Q: What does DFT-r2SCAN give for monoclinic SrTiV2O8 (C2/m)?
A: The E_form is -3.0 eV/atom.